First-principles data

[r²SCAN] Zr2MoAl3 (R-3m): small-sphere absorption in water over the 400–700 nm range = 15 μm²/μm³, small-sphere absorption in water over the 700–1350 nm range = 5.2 μm²/μm³
[r²SCAN] Hf6RuSn2 (P-62m): small-sphere absorption in water over the 400–700 nm range = 14 μm²/μm³, small-sphere absorption in water over the 700–1350 nm range = 5.3 μm²/μm³
[r²SCAN] Sc2TaRu3 (Cmmm): small-sphere absorption in water over the 400–700 nm range = 9.8 μm²/μm³, small-sphere absorption in water over the 700–1350 nm range = 5.4 μm²/μm³
[r²SCAN] Ba2NiRhZn6 (R-3m): small-sphere absorption in water over the 400–700 nm range = 19 μm²/μm³, small-sphere absorption in water over the 700–1350 nm range = 8.5 μm²/μm³